| Crystal | System | Theory | Remark | Result |
|---|---|---|---|---|
| single Ru_Si defect in the first atomic layer of Ni/Si-terminated NiSi(010) | b < a < c setting, Ru relaxes off-site | BEEF-vdW on rescaled rev-vdW-DF2 geometries | the same calculation in rev-vdW-DF2 missed its lab check on pure metals; a host atom moved far off its site | ΔE_sub (Ru from Ru(s), Si to Si(s)) 1.45 eV; segregation energy E_seg with respect to the same type of site at a depth of 5.0 Å (negative if this site is favoured) -1.06 eV |
| H loss from SiH3Cl* to form SiH2Cl* and H* on the Si-terminated (111) facet of C54-type TiSi2 already bearing 8.8 Br adatoms per nm² | supercell area of 1.36 nm² | rev-vdW-DF2 | this method missed its lab check on clean surfaces' barriers; the layer has a lower arrangement that the search missed; the barrier may be too high, as the path starts above the reactants' lowest state; the surface itself rearranges; counts from the reactant's rearranged layer; the top may be too high, as its layer is in a higher form than the reactant's; the search may have missed a lower arrangement of the layer; may include a further rebuilding of the surface; the layer is metastable | transition-state energy referenced to the vapor-phase reactant 1.54 eV |